DFT results

Formula	System	Theory	Remark	Result
H-terminated Si(111) (one H per surface Si atom)	reaction Si-H* + AlCl3 → Si-AlCl2* + HCl (ligand exchange on a hydrogen-ended surface), 1.15 nm² cell	RPBE//r2SCAN+rVV10	not checked against measurements	adsorption energy before reaction (negative if bound) 0.02 eV; reaction energy (from the separated reactants to the separated products) 1.17 eV; reaction energy (from the separated reactants to the adsorbed products, before desorption) 1.14 eV; desorption energy of the gaseous product 0.03 eV
rutile (TiO2)	Ar at an interstitial site (Ar_i)	DD-RSH-CAM	the carriers may be the host's own; a lower state may be missing; the guest may have taken a host atom's site; this method missed its lab check	highest stable charge 2 e
gaseous AlCl3	name: aluminium trichloride	ωB97M-V//ωB97X-D3(BJ)	not checked against measurements	vertical electron affinity 0.04 eV; adiabatic electron affinity 1.24 eV; anion vertical detachment energy 2.46 eV
defect complex of C_O and F near the interface of amorphous Al2O3 on amorphous InGaZnO4	2.8 Å into the amorphous InGaZnO4 from interface 1	HSE	one site in one model; shallow levels aren't counted; includes a wider rearrangement of the stack	stable charge with the Fermi level at the VBM of amorphous InGaZnO4 4 e; stable charge with the Fermi level at the CBM of amorphous InGaZnO4 3 e
3C-SiC (F-43m) with Te on 6.25% of the C sites (3.0×10²¹ cm⁻³)	periodic array of neutral dopants, at the undoped r2SCAN lattice, no spin-orbit coupling	LAK on r2SCAN geometries	not checked against measurements	spectral weight kept by the unfolded band (at the Fermi surface) 64 %; share of the band on Te (at the Fermi surface) 7.8 %; share of the band on the replaced atom before doping (at the Fermi surface) 1.3 %
the reactant complex of the gas-phase oxidative addition IrH(CO)3 + NH3 → IrH2(NH2)(CO)3	singlet	PW6B95-D3(BJ)//ωB97X-D3(BJ)	not checked against measurements	enthalpy at 298 K relative to the separated reactants -27.9 kJ/mol
short-circuited Ru(0001)/Pca2_1-Hf0.5Zr0.5O2(111)/Ru(0001) heterostructure	6 cation planes thick, ordered alloy, hcp Ru strained to fit the film, abrupt single-domain model, polarization counted from cubic fluorite, with Si in place of all the outermost cations at its top interface, polarized away from the top interface	r2SCAN+rVV10	not checked against measurements; the film became distorted at an interface	shift of the top interface's electron barrier from the stoichiometric interface's -0.12 eV
rocksalt YS	-	r²SCAN	not checked against measurements	share of the Fermi surface area (open sheets) 94 %; share of the Fermi surface area (closed electron pockets) 6 %
hydroxylated α-Al2O3(1-102) substrate with 4.1 × 10¹⁴ terminal and 4.1 × 10¹⁴ bridging OH groups per cm²	Si atom (in C3H9Si; bonded to 3 C, and to O of the surface) of the adsorbed product of the step O-H* + SiMe3(NMe2) → O-SiMe3* + HNMe2, coverage 0.82 per nm²	r2SCAN on r2SCAN+rVV10 geometries	the product may have lower forms	Bader charge of Si (ground state) 2.91 e; Bader charge of Si (with the core hole, counting its charge) 2.33 e; adsorbate's gain of Bader electrons with the core hole (which overstates the charge transfer) 0.23
Si4O5N2 on Si(001)	interstitial H (charge +1; 1.0 Å into the Si from the interface; nearest its centre are H at 0.0 Å, Si at 1.6 Å and Si at 1.7 Å) in a stack	PBEsol on HSE06 geometries	atoms' shifts narrowly missed their lab check; one small model of the interface	initial-state Si 2p binding-energy shift caused by the defect (one atom 3.2 Å from the defect's centre) 0.38 eV; initial-state Si 2p binding-energy shift caused by the defect (one atom 3.3 Å from the defect's centre) 0.33 eV; initial-state O 1s binding-energy shift caused by the defect (one atom 3.3 Å from the defect's centre) 0.42 eV; initial-state Si 2p binding-energy shift caused by the defect (one atom 3.6 Å from the defect's centre) 0.42 eV; initial-state O 1s binding-energy shift caused by the defect (mean over 2 atoms 3.7 Å from the defect's centre) 0.39 eV; initial-state Si 2p binding-energy shift caused by the defect (one atom 3.7 Å from the defect's centre) 0.42 eV
dissociation of adsorbed Ir(cyclo[CCHCHCHCH])(CH2CHCHCH2) into Ir(CH2CHCHCH2)* and cyclo[CCHCHCHCH]* on Ir(211)	-	r2SCAN+rVV10//rev-vdW-DF2	the same calculation in rev-vdW-DF2 missed its lab check	activation barrier from the adsorbed reactant 1.59 eV
GaN	complex formed by a Ga-site vacancy and Fe on the Ga site (V_Ga–Fe_Ga), charge -3, spin 5/2, about C1 symmetry, nucleus: N with 3 Ga at 1.91 to 1.94 Å and 1 Fe at 2.03 Å, 2.03 Å from the atom with the most spin	HSE	-	principal ¹⁴N hyperfine value (smallest in size) 5.04 MHz; principal ¹⁴N hyperfine value (middle in size) 5.31 MHz; principal ¹⁴N hyperfine value (largest in size) 8.25 MHz; core-polarization part of the isotropic ¹⁴N hyperfine coupling -1.11 MHz